Calculated properties

Calculations on HfTaFe2 in P4/mmm with DFT-r2SCAN yield a mean Bader charge on hafnium atoms of 1.31 e, a mean Bader charge on tantalum atoms of 0.71 e and a mean Bader charge on iron atoms of -1.01 e.
Calculations on EuSeO3 in Pnma, #62 with DFT-r2SCAN yield a mean Bader charge on europium atoms of 1.71 e, a mean Bader charge on selenium atoms of 1.93 e and a mean Bader charge on oxygen atoms of -1.22 e.
Calculations on CaCr3(P2O7)2 in P21/c with r2SCAN+U yield a mean Bader charge on calcium atoms of 1.71 e, a mean Bader charge on chromium atoms of 1.56 e, a mean Bader charge on phosphorus atoms of 3.88 e and a mean Bader charge on oxygen atoms of -1.56 e.
With DFT-r2SCAN, we obtain for the silver zinc palladium fluoride Ag2ZnPdF6 in P2_1/c, #14 a mean Bader charge on silver atoms of 0.79 e, a mean Bader charge on zinc atoms of 1.52 e, a mean Bader charge on palladium atoms of 1.12 e and a mean Bader charge on fluorine atoms of -0.70 e.
With r2SCAN+rVV10, we obtain for the cesium sodium tin antimonide Cs2NaSnSb2 in Ibam, #72 a mean Bader charge on cesium atoms of 0.68 e, a mean Bader charge on sodium atoms of 0.79 e, a mean Bader charge on tin atoms of 0.22 e and a mean Bader charge on antimony atoms of -1.18 e.
Calculations on RbTiIBr4 in C2/m, #12 with r2SCAN+rVV10 yield a mean Bader charge on rubidium atoms of 0.86 e, a mean Bader charge on titanium atoms of 1.88 e, a mean Bader charge on iodine atoms of -0.57 e and a mean Bader charge on bromine atoms of -0.54 e.
Calculations on BaSeO3 in Pnma, #62 with DFT-r2SCAN yield a mean Bader charge on barium atoms of 1.67 e, a mean Bader charge on selenium atoms of 1.98 e and a mean Bader charge on oxygen atoms of -1.22 e.
With r2SCAN+U, we obtain for the cesium vanadium fluoride Cs2VF6 in Immm, #71 a mean Bader charge on cesium atoms of 0.94 e, a mean Bader charge on vanadium atoms of 2.42 e and a mean Bader charge on fluorine atoms of -0.72 e.
With r2SCAN+U, we obtain for Ca2FeO4 in Pbam a mean Bader charge on calcium atoms of 1.56 e, a mean Bader charge on iron atoms of 1.93 e and a mean Bader charge on oxygen atoms of -1.26 e.
Calculations on Bi2Po2S in R-3m, #166 with r2SCAN+rVV10 yield a mean Bader charge on bismuth atoms of 0.82 e, a mean Bader charge on polonium atoms of -0.33 e and a mean Bader charge on sulfur atoms of -0.99 e.
With r2SCAN+U, we obtain for Cu3B7O13Br in F-43c, #219 a mean Bader charge on copper atoms of 1.30 e, a mean Bader charge on boron atoms of 2.43 e, a mean Bader charge on oxygen atoms of -1.56 e and a mean Bader charge on bromine atoms of -0.67 e.
With DFT-r2SCAN, we obtain for the palladium silver fluoride PdAg2F in P-6m2, #187 a mean Bader charge on palladium atoms of -0.08 e, a mean Bader charge on silver atoms of 0.40 e and a mean Bader charge on fluorine atoms of -0.73 e.
With DFT-r2SCAN, we obtain for CuNi3Se8 in C2/m a mean Bader charge on copper atoms of 0.50 e, a mean Bader charge on nickel atoms of 0.49 e and a mean Bader charge on selenium atoms of -0.25 e.
Calculations on PbAc2S4 in I-42d with r2SCAN+rVV10 yield a mean Bader charge on lead atoms of 1.08 e, a mean Bader charge on actinium atoms of 2.06 e and a mean Bader charge on sulfur atoms of -1.30 e.
Calculations on intermetallic LaPt3Zn2 in P6/mmm, #191 with DFT-r2SCAN yield a mean Bader charge on lanthanum atoms of 1.71 e, a mean Bader charge on platinum atoms of -0.85 e and a mean Bader charge on zinc atoms of 0.41 e.
Calculations on the lithium cobalt oxide Li4CoO4 in P-1, #2 with r2SCAN+U yield a mean Bader charge on lithium atoms of 0.90 e, a mean Bader charge on cobalt atoms of 1.70 e and a mean Bader charge on oxygen atoms of -1.32 e.
Calculations on α-Ni2P2O7 in P2_1/c, #14 with r2SCAN+U yield a mean Bader charge on nickel atoms of 1.44 e, a mean Bader charge on phosphorus atoms of 3.89 e and a mean Bader charge on oxygen atoms of -1.52 e.
Calculations on Cu8ZnAl4 in Pmm2 with DFT-r2SCAN yield a mean Bader charge on copper atoms of -0.76 e, a mean Bader charge on zinc atoms of 0.03 e and a mean Bader charge on aluminum atoms of 1.52 e.
Calculations on the magnesium nickel nitride Mg2Ni6N in Fm-3m, #225 with DFT-r2SCAN yield a mean Bader charge on magnesium atoms of 1.59 e, a mean Bader charge on nickel atoms of -0.33 e and a mean Bader charge on nitrogen atoms of -1.21 e.
With DFT-r2SCAN, we obtain for intermetallic SrMg6Au4 in P-6m2, #187 a mean Bader charge on strontium atoms of 1.39 e, a mean Bader charge on magnesium atoms of 1.50 e and a mean Bader charge on gold atoms of -2.59 e.
Calculations on intermetallic Hf2MoCo in P4/mmm, #123 with DFT-r2SCAN yield a mean Bader charge on hafnium atoms of 1.18 e, a mean Bader charge on molybdenum atoms of -1.13 e and a mean Bader charge on cobalt atoms of -1.23 e.
With DFT-r2SCAN, we obtain for the lanthanum iridium indium germanide LaIr4In2Ge4 in I-42m, #121 a mean Bader charge on lanthanum atoms of 1.64 e, a mean Bader charge on iridium atoms of -1.03 e, a mean Bader charge on indium atoms of 0.66 e and a mean Bader charge on germanium atoms of 0.29 e.
With DFT-r2SCAN, we obtain for La2ScAl3 in R-3m a mean Bader charge on lanthanum atoms of 1.03 e, a mean Bader charge on scandium atoms of 1.21 e and a mean Bader charge on aluminum atoms of -1.09 e.
With DFT-r2SCAN, we obtain for intermetallic BaAu2Al3 in C2/m, #12 a mean Bader charge on barium atoms of 1.30 e, a mean Bader charge on gold atoms of -2.62 e and a mean Bader charge on aluminum atoms of 1.31 e.